Computed values

With r²SCAN+rVV10, we obtain for multilayer WSe₂ with 4 layers ordered AbA, BcB, AbA, BaB from the bottom up (site letters run upward through the stack, cations lowercase and anions uppercase) a spacing between the facing atomic planes of layers 1 and 2 (from the bottom) of 3.277 Å, a spacing between the facing atomic planes of layers 2 and 3 (from the bottom) of 3.272 Å and a spacing between the facing atomic planes of layers 3 and 4 (from the bottom) of 3.264 Å.